At the DFT (r2SCAN) level, SrMg2Hg2 (I4/mmm) (+1.6% biaxial strain in the (100) plane) (remark: doubtful: the k-mesh, or the interpolation on it, may be too coarse) shows an out-of-plane strain ε_⊥ for the (100) orientation of -2.943 %.